Relaxed structures from a DFT study of a free-standing (0001) film of 7 cation layers cut from wurtzite (P63mc) GaN; 2×2 cell, with 3 × (OH⁻ added on the positive face and H⁺ added on the negative face), doped with 1 In for Ga per 35 Å² cell

They can include metastable forms, forms that only their symmetry keeps from distorting, and reference structures, such as a clean host or a free molecule. Many lattices were held, and may come from another functional. Learned potentials proposed many of the starting structures, and made any amorphous part.

A film (27 Ga, 6 H, 1 In, 28 N and 3 O atoms), relaxed in r2SCAN+rVV10:
65
Lattice="6.3693 0 0 3.1847 5.516 0 0 0 33.5" pbc="T T F"
H 3.202 1.827 7.003
H 6.358 1.826 7.002
H 7.965 4.61 7.003
N 3.184 1.837 8.023
N 6.374 1.837 8.022
N 4.779 4.593 7.961
N 7.964 4.591 8.023
Ga 1.594 0.839 8.606
Ga 4.779 0.916 8.65
Ga 3.254 3.712 8.607
Ga 6.305 3.712 8.606
N 1.596 0.923 10.564
N 4.781 0.916 10.569
N 3.183 3.67 10.565
N 6.38 3.67 10.564
Ga 3.18 1.84 11.22
Ga 6.383 1.84 11.222
Ga 4.782 4.593 11.202
Ga 7.965 4.583 11.22
N 3.193 1.833 13.163
N 6.377 1.835 13.166
N 4.786 4.593 13.155
N 7.968 4.594 13.164
Ga 1.6 0.912 13.81
Ga 4.785 0.916 13.811
Ga 3.195 3.674 13.804
Ga 6.375 3.675 13.813
N 3.196 3.672 15.747
N 1.604 0.913 15.757
N 4.788 0.915 15.755
N 6.381 3.674 15.762
Ga 3.197 1.837 16.4
Ga 6.38 1.831 16.406
Ga 4.782 4.589 16.405
Ga 7.981 4.593 16.401
N 3.201 1.838 18.343
N 7.993 4.595 18.347
N 6.385 1.828 18.353
N 4.78 4.584 18.353
Ga 1.621 0.913 18.99
Ga 4.781 0.915 19.006
Ga 3.194 3.658 19.031
Ga 6.395 3.68 18.961
N 1.633 0.903 20.929
N 4.777 0.919 20.949
N 6.41 3.693 20.888
N 3.194 3.644 21.012
Ga 6.395 1.851 21.491
Ga 4.817 4.573 21.509
Ga 7.97 4.607 21.609
Ga 3.199 1.798 21.725
N 6.445 1.897 23.351
O 4.926 4.58 23.407
O 7.876 4.661 23.496
N 3.161 1.671 23.705
Ga 1.476 0.842 24.129
Ga 6.357 3.551 24.339
Ga 4.981 1.123 24.398
In 3.171 3.617 24.789
N 0.141 0.184 25.42
O 4.956 2.765 25.494
N 7.607 3.494 25.904
H 0.223 0.319 26.424
H 7.241 2.754 26.498
H 7.581 4.338 26.47

A film (27 Ga, 6 H, 1 In, 28 N and 3 O atoms), relaxed in r2SCAN+rVV10:
65
Lattice="6.3693 0 0 3.1847 5.516 0 0 0 33.5" pbc="T T F"
H 3.209 1.802 7
H 6.363 1.802 7
H 7.971 4.587 6.999
N 3.191 1.813 8.02
N 6.381 1.813 8.02
N 4.786 4.569 7.958
N 7.971 4.567 8.02
Ga 1.601 0.815 8.604
Ga 4.786 0.892 8.647
Ga 3.261 3.688 8.603
Ga 6.312 3.688 8.603
N 1.602 0.899 10.562
N 4.786 0.891 10.566
N 3.188 3.646 10.561
N 6.386 3.646 10.561
Ga 3.185 1.816 11.218
Ga 6.387 1.816 11.217
Ga 4.787 4.568 11.2
Ga 7.972 4.558 11.218
N 3.195 1.808 13.162
N 6.377 1.81 13.161
N 4.788 4.567 13.153
N 7.973 4.567 13.162
Ga 1.6 0.887 13.804
Ga 4.787 0.889 13.808
Ga 3.198 3.649 13.806
Ga 6.379 3.649 13.808
N 1.595 0.887 15.749
N 4.785 0.888 15.752
N 3.197 3.645 15.754
N 6.381 3.648 15.757
Ga 3.188 1.802 16.392
Ga 6.375 1.808 16.403
Ga 4.788 4.568 16.403
Ga 7.977 4.567 16.404
N 3.177 1.794 18.332
N 6.365 1.812 18.35
N 4.792 4.572 18.35
N 7.988 4.568 18.352
Ga 1.584 0.897 19.01
Ga 4.767 0.897 19.002
Ga 3.211 3.622 18.979
Ga 6.391 3.653 18.985
N 4.74 0.902 20.948
N 3.244 3.591 20.918
N 6.416 3.675 20.932
N 1.547 0.904 20.963
Ga 4.804 4.565 21.522
Ga 8.046 4.566 21.51
Ga 6.31 1.851 21.608
Ga 3.149 1.785 21.677
O 8.546 4.685 23.281
O 4.974 4.675 23.403
N 6.238 1.927 23.511
N 2.968 1.718 23.648
Ga 1.332 0.86 24.105
In 4.696 0.751 24.61
Ga 2.793 3.42 24.551
Ga 5.912 3.492 24.55
N 7.486 4.153 25.488
O 4.37 3.093 25.57
N 0.495 0.516 25.826
H 3.94 5.172 26.311
H 6.959 1.285 26.485
H 7.388 4.075 26.501

A film (27 Ga, 6 H, 1 In, 28 N and 3 O atoms), relaxed in r2SCAN+rVV10:
65
Lattice="6.3693 0 0 3.1847 5.516 0 0 0 33.5" pbc="T T F"
H 3.197 1.829 6.984
H 6.35 1.828 6.983
H 7.959 4.613 6.983
N 4.773 4.595 7.94
N 3.179 1.839 8.004
N 6.368 1.839 8.003
N 7.958 4.593 8.004
Ga 1.589 0.841 8.586
Ga 4.774 0.918 8.631
Ga 3.248 3.714 8.587
Ga 6.299 3.715 8.586
N 1.589 0.925 10.544
N 3.175 3.673 10.545
N 6.372 3.672 10.544
N 4.774 0.918 10.55
Ga 3.172 1.842 11.2
Ga 6.375 1.843 11.201
Ga 4.774 4.595 11.184
Ga 7.958 4.585 11.201
N 3.181 1.836 13.143
N 6.365 1.838 13.145
N 4.775 4.595 13.137
N 7.957 4.596 13.144
Ga 1.589 0.916 13.79
Ga 4.773 0.918 13.789
Ga 3.183 3.677 13.784
Ga 6.364 3.677 13.793
N 1.587 0.917 15.736
N 4.771 0.918 15.732
N 3.18 3.676 15.728
N 6.365 3.675 15.743
Ga 3.181 1.84 16.378
Ga 6.362 1.832 16.385
Ga 4.766 4.594 16.384
Ga 7.963 4.598 16.38
N 3.179 1.844 18.321
N 6.357 1.825 18.331
N 4.761 4.592 18.331
N 7.969 4.602 18.326
Ga 6.373 3.677 18.933
Ga 1.597 0.922 18.97
Ga 4.751 0.92 18.997
Ga 3.172 3.666 19.001
N 1.607 0.919 20.908
N 6.385 3.68 20.855
N 4.73 0.924 20.952
N 3.171 3.665 20.975
Ga 6.361 1.848 21.488
Ga 4.802 4.582 21.465
Ga 7.938 4.597 21.579
Ga 3.154 1.841 21.712
N 6.426 1.869 23.347
O 4.972 4.594 23.337
O 7.854 4.555 23.466
N 3.029 1.833 23.711
Ga 1.44 0.799 24.079
Ga 6.355 3.515 24.305
In 4.857 1.003 24.5
Ga 3.182 3.568 24.791
N 3.392 5.482 25.396
O 4.871 2.973 25.491
N 7.785 3.333 25.806
H 7.57 2.47 26.304
H 3.595 5.454 26.393
H 7.697 4.056 26.517

A film (27 Ga, 6 H, 1 In, 28 N and 3 O atoms), relaxed in r2SCAN+rVV10:
65
Lattice="6.3693 0 0 3.1847 5.516 0 0 0 33.5" pbc="T T F"
H 3.148 1.838 6.979
H 6.32 1.837 6.978
H 7.919 4.606 6.978
N 4.734 4.599 7.936
N 3.137 1.843 7.999
N 6.331 1.843 7.998
N 7.919 4.594 7.998
Ga 1.549 0.843 8.585
Ga 4.734 0.922 8.616
Ga 3.209 3.719 8.586
Ga 6.259 3.719 8.585
N 1.549 0.927 10.544
N 4.735 0.922 10.534
N 3.137 3.677 10.545
N 6.331 3.677 10.544
Ga 3.138 1.843 11.192
Ga 6.331 1.844 11.193
Ga 4.735 4.599 11.192
Ga 7.918 4.594 11.192
N 3.151 1.837 13.131
N 6.318 1.838 13.134
N 7.918 4.611 13.133
N 4.736 4.6 13.155
Ga 1.55 0.938 13.778
Ga 4.734 0.924 13.806
Ga 3.129 3.674 13.772
Ga 6.34 3.674 13.782
N 1.55 1.028 15.709
N 3.049 3.63 15.7
N 6.417 3.632 15.716
N 4.734 0.926 15.768
Ga 6.334 1.845 16.419
Ga 3.135 1.852 16.413
Ga 7.924 4.596 16.415
In 4.726 4.601 16.461
N 6.332 1.838 18.387
N 3.142 1.856 18.377
N 7.934 4.607 18.38
N 4.722 4.597 18.57
Ga 6.357 3.679 19.047
Ga 1.568 0.948 19.083
Ga 4.721 0.931 19.052
Ga 3.115 3.663 19.121
N 1.585 0.935 21.021
N 4.705 0.945 21.009
N 6.364 3.69 20.969
N 3.119 3.671 21.095
Ga 6.332 1.854 21.572
Ga 4.763 4.586 21.559
Ga 7.898 4.634 21.691
Ga 3.139 1.843 21.825
N 6.379 1.856 23.436
O 4.889 4.561 23.449
O 7.745 4.711 23.568
N 3.087 1.774 23.827
Ga 1.423 0.793 24.176
Ga 4.908 1.071 24.44
Ga 6.348 3.525 24.386
Ga 3.218 3.542 24.896
N 3.257 5.512 25.412
O 4.88 2.832 25.528
N 7.781 3.327 25.857
H 0.173 0.074 26.424
H 7.555 2.495 26.4
H 7.705 4.095 26.522

A film (27 Ga, 6 H, 1 In, 28 N and 3 O atoms), relaxed in r2SCAN+rVV10:
65
Lattice="6.3693 0 0 3.1847 5.516 0 0 0 33.6" pbc="T T F"
H 3.012 1.947 7.021
H 6.508 1.945 7.02
H 7.946 4.434 7.021
N 3.05 1.924 8.038
N 6.47 1.923 8.037
N 7.946 4.478 8.037
N 4.761 4.614 8.099
Ga 1.575 0.871 8.713
In 4.76 0.937 8.68
Ga 3.225 3.728 8.714
Ga 6.297 3.727 8.712
N 1.577 0.947 10.68
N 3.159 3.688 10.68
N 6.364 3.687 10.679
N 4.762 0.935 10.789
Ga 4.763 4.613 11.319
Ga 3.153 1.864 11.369
Ga 6.371 1.864 11.371
Ga 7.946 4.594 11.37
N 3.164 1.856 13.31
N 6.36 1.857 13.312
N 4.763 4.611 13.28
N 7.945 4.606 13.311
Ga 4.762 0.934 13.942
Ga 3.174 3.695 13.947
Ga 1.578 0.928 13.952
Ga 6.35 3.694 13.956
N 1.578 0.929 15.897
N 4.762 0.934 15.889
N 3.171 3.693 15.889
N 6.352 3.692 15.904
Ga 6.354 1.847 16.543
Ga 3.171 1.856 16.535
Ga 7.953 4.613 16.538
Ga 4.755 4.608 16.55
N 6.352 1.842 18.49
N 3.167 1.861 18.478
N 4.747 4.604 18.497
N 7.957 4.617 18.483
Ga 1.591 0.933 19.131
Ga 4.743 0.937 19.143
Ga 6.362 3.695 19.094
Ga 3.156 3.681 19.168
N 6.373 3.7 21.019
N 1.606 0.926 21.072
N 4.728 0.948 21.089
N 3.148 3.679 21.146
Ga 6.358 1.86 21.624
Ga 4.783 4.589 21.637
Ga 7.919 4.634 21.744
Ga 3.158 1.846 21.876
N 6.407 1.862 23.491
O 4.913 4.564 23.52
O 7.769 4.709 23.622
N 3.111 1.779 23.881
Ga 1.448 0.801 24.237
Ga 6.377 3.526 24.447
Ga 4.932 1.075 24.491
Ga 3.246 3.546 24.953
N 0.093 0.001 25.469
O 4.905 2.829 25.585
N 7.808 3.33 25.917
H 0.188 0.083 26.481
H 7.584 2.498 26.461
H 7.733 4.098 26.58

A film (27 Ga, 6 H, 1 In, 28 N and 3 O atoms), relaxed in r2SCAN+rVV10:
65
Lattice="6.3693 0 0 3.1847 5.516 0 0 0 33.5" pbc="T T F"
H 3.407 1.962 6.977
H 6.142 1.961 6.976
H 7.96 4.601 7.085
N 4.774 4.442 7.866
N 3.293 1.896 7.986
N 6.256 1.896 7.985
N 7.959 4.585 8.106
In 1.589 0.839 8.55
Ga 4.775 0.92 8.708
Ga 3.26 3.703 8.665
Ga 6.289 3.703 8.663
N 4.776 0.917 10.631
N 3.183 3.67 10.628
N 6.369 3.67 10.626
N 1.591 0.922 10.709
Ga 3.181 1.842 11.307
Ga 6.372 1.843 11.308
Ga 4.777 4.589 11.298
Ga 7.96 4.583 11.284
N 3.191 1.838 13.249
N 4.779 4.589 13.246
N 7.961 4.594 13.234
N 6.365 1.839 13.251
Ga 1.593 0.915 13.885
Ga 4.778 0.915 13.894
Ga 3.186 3.676 13.89
Ga 6.37 3.676 13.899
N 1.595 0.915 15.835
N 4.778 0.916 15.838
N 3.185 3.676 15.831
N 6.373 3.676 15.847
Ga 3.186 1.84 16.478
Ga 6.372 1.831 16.486
Ga 4.773 4.593 16.487
Ga 7.97 4.596 16.486
N 3.188 1.846 18.421
N 6.372 1.827 18.434
N 4.767 4.589 18.435
N 7.977 4.601 18.429
Ga 6.381 3.679 19.037
Ga 1.612 0.918 19.073
Ga 4.763 0.922 19.088
Ga 3.178 3.666 19.11
N 1.627 0.911 21.014
N 4.75 0.934 21.033
N 6.394 3.685 20.962
N 3.17 3.664 21.089
Ga 6.38 1.846 21.567
Ga 4.804 4.574 21.581
Ga 7.94 4.619 21.686
Ga 3.18 1.833 21.819
N 6.431 1.849 23.433
O 4.935 4.551 23.463
O 7.793 4.695 23.565
N 3.135 1.766 23.823
Ga 1.472 0.789 24.182
Ga 4.956 1.062 24.433
Ga 6.4 3.513 24.391
Ga 3.269 3.534 24.895
N 3.301 5.505 25.412
O 4.929 2.817 25.527
N 7.833 3.316 25.86
H 0.21 0.07 26.424
H 7.61 2.484 26.404
H 7.758 4.084 26.524
